compound  case  method  remark  calculated mean energy of the Ce f level in the gap (above the valence band edge) [eV]  calculated bottom of the Ce f level in the gap (above the valence band edge) [eV]  calculated top of the Ce f level in the gap (above the valence band edge) [eV]  filling of the Ce f level in the gap [%]  share on Ce of the Ce f level in the gap [%]
rutile GeO2 (P42/mnm) containing 7.5×10²⁰ cm⁻³ substitutional Ce on Ge sites (2.08% site fraction)  neutral dopant superlattice, lattice fixed at the undoped r2SCAN value, D2h site, without SOC  r²SCAN  not checked against measurements; another form is close in energy, and other methods may prefer it  2.55  2.55  2.55  0.0  99